Calculated properties

[r²SCAN] bcc Mo(211) surface with one Al adatom per surface cell, 146 Å² surface cell: avg. Mo-Al bond length, deposit–substrate = 2.85 angstrom
[HSE06 ΔSCF on r²SCAN geometries] alpha-alumina, pair made of a carbon-on-oxygen substitution and a carbon-on-oxygen substitution, charge +2, atom: Al with 4 O at 1.73 to 2.16 Å and 2 C at 2.06 to 2.07 Å, 2.1 Å from the defect (remark: such values missed their lab check, which had only other elements): Al 2p core-level binding energy shift from the defect-free crystal = 1.02 eV
[LDA + Kubo-Greenwood on PBEsol geometries] orthorhombic NiSi (nickel monosilicide) in Pnma, disorder due to antisite defects, long-range order parameter 0.75, where 1 is ordered and 0 random, atoms at rest, averaged over directions (remark: not checked against measurements; the lattice partly rebuilt itself on relaxing; a cell changed shape, which a film might not allow; not fully relaxed): residual resistivity ρ0 = 102 μΩ cm
[r²SCAN+rVV10] (2×1) Si(100) with F on every dimer atom, one each, etch step F2(g) → F (on a further Si) + F (on its neighbour Ge and a further Si), with the surface's Ge-Si parted (the first reaction of F2 near the Si-Ge dimer bond of (*Ge)2(*GeF)SiF; Ge in place of three of the site's Si neighbours), 1.18 nm² cell: F···F separation in the transition state, a bond that is broken = 1.43 angstrom, lower bound on ν‡, the imaginary frequency at the saddle point = 133 1/cm
[LAK ΔSCF on r²SCAN geometries] a-InGaO (In:Ga = 1:5), Ga atom (neighbours O at 1.82, 1.84, 2.05 and 2.07 Å; H at 1.68 Å; nearest metal Ga at 2.97 Å; 1.68 Å from the defect) at an O vacancy holding one H (charge -1; as H on metal; the missing O was bonded to 3 Ga; nearest metals Ga at 1.8 Å, Ga at 1.9 Å, Ga at 2.2 Å, Ga at 3.3 Å and Ga at 3.9 Å) (remark: not checked against measurements; a learned potential made the glass; metals trap two of the electrons, and in HSE06 such forms are almost never as stable as charge +1; without the cell's charged background, about 0.2 eV higher per unit of positive charge): Ga 2p XPS binding energy shift vs. the mean over Ga atoms in the defect-free film = 0.01 eV
[r²SCAN+rVV10//rev-vdW-DF2] SiH* dissociation into H* and Si* on SiCl-covered Rh(111) (SiCl coverage 7.0 nm⁻²), 1.01 nm² cell (remark: the same calculation in rev-vdW-DF2 missed its lab check on clean surfaces' barriers; the barrier may be too high, as the path starts above the reactants' lowest state; the layer rearranges into a higher form than its reference, and a lower one may exist; the slab's lower magnetic state isn't used; the clean surface's value is doubtful): difference in gas-referenced transition-state energy between the covered and clean surfaces (covered − clean) = 0.39 eV
[ωB97X-D3(BJ)] gaseous AlH3(NMe3), name: trihydrido(trimethylamine)aluminium: zero-point energy EZP = 3.949 eV
[DFT-LDA] rutile TiO2 with 1 In for Ti and 1 Cl for O in 8 formula units, lowest arrangement found, stress-free, space group Cm, the ideal rutile cell's axes a ≤ b (remark: the same calculation in PBEsol on the r2SCAN+rVV10 structure missed its lab check): high-frequency dielectric constant along a = 6.49, electronic dielectric constant ε∞ along b = 6.42, ε∞ (E ∥ c) = 7.34